At the r2SCAN level, La2InAl5 (space group Amm2) shows a 5p-projected electron count per In site in the occupied bands of 2.0, an EF-referenced center of mass of the occupied In 5p partial DOS of -2.89 eV, a 3p-projected electron count per Al site in the occupied bands of 2.0 and an EF-referenced center of mass of the occupied Al 3p partial DOS of -2.84 eV.